{"compound": "niobium(IV) carbide", "space_group": "#225", "system": "lattice fixed to that of VC", "method": "LDA", "mean density of states in a window of roughly ±0.2 eV centred on EF [states/eV per atom]": 0.279, "mean Fermi velocity ⟨vF⟩ [10⁵ m/s]": 9.683}
{"compound": "CaNi2Ge2", "space_group": "I4/mmm", "method": "LDA", "mean density of states in a window of roughly ±0.2 eV centred on EF [states/eV per atom]": 0.600}